Calculated properties

crystal & space group & system & method & theoretical smallest direct gap [eV] \\
\hline
NaCl & - & (110) film, about 8 Å thick, with Ag for the outermost Na & HSE06@PBE & 3.999 \\
ZrSiC$_{2}$ & R3m & (11$\bar{2}$0) slab, 9.9 Å thick film & HSE06 & 1.595 \\